{"compound": "amorphous SiO2 containing one OH for every six silicon atoms (simulated as Si36O75H6)", "system": "reaction Si-OH + HF → Si-F + H2O of one molecule with one Si-OH bond, for a representative 1.61 Å bond between the Si under attack (bound to 4 O) and the leaving-group O (bound to 1 H and 1 Si, bond angle 119°)", "method": "r2SCAN+rVV10", "remark": "this method missed its lab check on reaction energies; the glass is a bond-switching model", "reaction energy (from the free gas and the empty glass, with the by-product removed to the gas, negative if favourable) [eV]": -0.28}
{"compound": "cubic GaAs", "system": "interstitial H atom complexed with a Si atom occupying an As lattice site, charge 0, atom: Ga with 1 Si at 2.38 Å and 3 As at 2.46 Å, 2.4 Å from the defect", "method": "PBEsol ΔSCF on r2SCAN geometries", "remark": "such values missed their lab check, which had only other elements; one k-point can split like atoms by about 0.3 eV", "core-level Ga 2p binding-energy shift (relative to the perfect crystal) [eV]": -0.26}
{"compound": "gas-phase dissociation tBuOH → OtBu + H", "system": "parent molecule: tert-butanol", "method": "CCSD(T)//ωB97X-D3(BJ)", "remark": "not checked against measurements", "bond dissociation energy at 0 K [eV]": 4.52}
{"compound": "gas-phase reaction TiBr(OMe)3 → TiBr(OMe)2 + OMe", "method": "r2SCAN-D4//PBE0-D3(BJ)", "remark": "not checked against measurements", "bond dissociation enthalpy at 298 K [kJ/mol]": 395.9}
{"compound": "fcc Al", "system": "substitutional Sn", "method": "r2SCAN", "remark": "the same calculation in PBEsol missed its lab check", "relaxation volume [Å³]": 11.0, "slope of the formation energy with tensile biaxial strain in the (111) plane [meV/%]": -75, "slope of the formation energy with tensile strain under uniaxial stress along [100] [meV/%]": -22}
{"compound": "the gas-phase oxidative addition MoCp(CO)(NO) + CH3CH2I → Mo(C2H5)CpI(CO)(NO)", "method": "ωB97X-D3(BJ)", "C-I distance (reacting bond in the second reactant) [Å]": 2.13, "C-I Mayer bond order (reacting bond in the second reactant)": 1.03, "Hirshfeld charge on the C at the reaction site in the second reactant [e]": -0.08}
{"compound": "zinc-blende ZnSe", "system": "Ge atom occupying a Se lattice site", "method": "HSE06", "distance from the Ge atom to its nearest neighbour, Zn (charge -1) [Å]": 2.35, "displacement of the Ge atom from the lattice site (charge -1) [Å]": 0.10, "distance from the Ge atom to its nearest neighbour, Zn (charge -2) [Å]": 2.32, "displacement of the Ge atom from the lattice site (charge -2) [Å]": 0.05}
{"compound": "loss of one O atom from adsorbed MoO2I2 to the Mo(110) surface, leaving MoOI2* and O*", "method": "harmonic transition-state theory on rev-vdW-DF2", "remark": "this method missed its lab check on barriers; it probably has a faster way to split", "log10 of the forward rate constant in s⁻¹ (200 °C)": 8.5, "log10 of the forward rate constant in s⁻¹ (300 °C)": 9.2, "log10 of the forward rate constant in s⁻¹ (400 °C)": 9.8, "log10 of the backward rate constant in s⁻¹ (300 °C, per site at unit coverages)": 6.5, "log10 of the reaction probability per collision from the gas (300 °C)": 0.0}
{"compound": "beta-SiC", "system": "Be atom occupying a C lattice site, q = +4, Be relaxed off-site to a vacancy–interstitial-like geometry, no electron–phonon scattering, defect density 1e20 cm⁻³", "method": "r2SCAN + T-matrix and Boltzmann transport", "remark": "this method missed its lab check on dopants that give free carriers; the defect's scattering is probably a little low; may not be converged in the phonon mesh", "lattice thermal conductivity at 300 K (with only the defect's force-constant change) [W/(m K)]": 229}
{"compound": "low quartz (SiO2)", "system": "S atom occupying an O lattice site complexed with a C atom occupying a Si lattice site, charge +1, C1 symmetry, atom: the defect's C, with 3 O as neighbours", "method": "r2SCAN", "single-atom (Einstein) wavenumber (stiffest axis, with all other atoms held) [cm-1]": 1287, "single-atom (Einstein) wavenumber (middle axis, with all other atoms held) [cm-1]": 1266, "single-atom (Einstein) wavenumber (softest axis, with all other atoms held) [cm-1]": 560}
{"compound": "Ru(0001) (bare) against a-Si3N4 terminated by NH2 at 4.3 per nm² and NH at 4.3 per nm²", "system": "initial uptake of bis(ethylcyclopentadienyl)ruthenium after the inhibitor diethyl sulfide (100 Pa; a full layer wherever it stays), precursor pressure at the surface 10 Pa", "method": "transition-state theory on rev-vdW-DF2//r2SCAN+rVV10 (no better than guessing on published processes)", "remark": "this method missed its lab check on sticking probabilities; first steps on ideal surfaces, not a film's selectivity; one patch of a glass that a learned potential made; the slab has a lower form; this approach missed its lab check on selectivity; uptake on Ru(0001) is rough; uptake on Si3N4 is rough", "log10 of the uptake rate on Ru(0001) over that on Si3N4 (150 °C)": 11.2, "log10 of the uptake rate on Ru(0001) over that on Si3N4 (250 °C)": 9.1, "log10 of the uptake rate on Ru(0001) over that on Si3N4 (350 °C)": 7.6}
{"compound": "free pair of neutral palladium and indium atoms", "system": "lowest state found, E(AB) − E(A) − E(B)", "method": "scalar-relativistic PBE0", "remark": "not checked against measurements", "interaction energy (0.35 Å apart) [eV]": 8707.1, "interaction energy (0.4 Å apart) [eV]": 5992.3, "interaction energy (0.45 Å apart) [eV]": 4319.6, "interaction energy (0.5 Å apart) [eV]": 3210.1, "interaction energy (0.6 Å apart) [eV]": 1831.6, "interaction energy (0.7 Å apart) [eV]": 1045.5}
{"compound": "F/a-Al2O3 at 7.2 F atoms nm⁻²", "system": "surface Al atom (bonded to F and 3 O, and to F of the adsorbate; 1.3 Å below the adsorbate-free surface's top heavy atom) beside reacted XeF2 (split into Xe (with no bond to the surface) and 2 × F (on Al)), surface coverage 0.90 nm⁻²", "method": "r2SCAN+rVV10", "remark": "one small patch, and a learned potential made the glass; the surface is metastable, as it has a lower form; other products may be lower", "bond length Al-F [Å]": 1.79, "shortest bond length Al-O [Å]": 1.86, "longest bond length Al-O [Å]": 2.09, "bond length Al-F (to the adsorbate) [Å]": 1.65}
{"compound": "gaseous Ge(iPr)Cl3", "method": "PBE0-D3(BJ)", "dipole moment [D]": 3.28, "HOMO energy [eV]": -8.65, "computed HOMO-LUMO gap [eV]": 7.34, "zero-point energy [kJ/mol]": 257.9, "standard entropy at 298 K [J/(mol K)]": 427, "harmonic wavenumber of the strongest infrared band [cm-1]": 431}
{"compound": "amorphous Ga-Zn oxide (Ga:Zn = 1:1)", "system": "Zn atom (bonded to 4 O; 2.94 Å from the defect) at interstitial H (charge +1; as a hydroxyl; nearest metals Ga at 2.3 Å, Zn at 2.3 Å, Ga at 2.4 Å, Ga at 2.6 Å and Zn at 2.8 Å)", "method": "r2SCAN", "remark": "such values missed their lab check; a learned potential made the glass", "quadrupole coupling C_Q of ⁶⁷Zn [MHz]": 27.2, "field-gradient asymmetry η": 0.78}
{"compound": "gas-phase dissociation Zn(OH)(Me-amd)⁻ → Zn(OH)⁻ + Me-amd", "system": "Me-amd: N,N'-dimethylacetamidinato", "method": "ωB97M-V//ωB97X-D3(BJ)", "remark": "not checked against measurements; the ion is at best metastable; a dipole-bound anion wouldn't show in this basis", "dissociation energy at 0 K [eV]": 1.79}